Calculated properties

Task: estimate the transition-state theory on r2SCAN+rVV10 result for an isolated W adatom on Cu(111) whose top layer contains Ge at a fraction of 1/4 (remark: not checked against measurements; the adatom is metastable, as it's lower once it enters or rearranges the surface; functionals disagree on its spin; the added element's arrangement is assumed; the prefactor is assumed, and may be tenfold off).
Answer: hop frequency per pathway in the easiest direction at 25 °C 1.9e+11 s⁻¹

Task: estimate the PBEsol at r2SCAN's lattice result for a vacancy of Ca next to interstitial H in CaF2 (Fm-3m) (charge -1, C2v symmetry, local vibrational mode: the 2nd highest of 4, an asymmetric F-H-F stretch).
Answer: ω_harm (72-site cell, 1 k-point) 1471 cm^-1